Computed values

We ran PBEsol (partly with r2SCAN force constants) + T-matrix and Boltzmann transport on Mn substituting for Al (MnAl) in sapphire (alumina) (within the relaxation time approximation at 300 K, 1 × 10^20 defects per cm^3, each with charge -1 and 5 unpaired electrons, no scattering by free carriers) (remark: the same calculation in r2SCAN missed its lab check on dopants that give free carriers; the defect's scattering is probably a little low; leaves out scattering by the defect's spin or reorientation) and found that its phonon frequency (below which 50% of the heat is carried) is 4.1 THz and its phonon mean free path (below which 50% of the heat is carried) is 47 nm.

We ran optB88-vdW//rev-vdW-DF2 on the reaction RuH2(PF3)3* → RuH2(PF3)2* + PF3* on Al-terminated RuAl(100) (remark: the same calculation in rev-vdW-DF2 missed its lab check) and found that its activation barrier from the adsorbed reactant is 0.38 eV.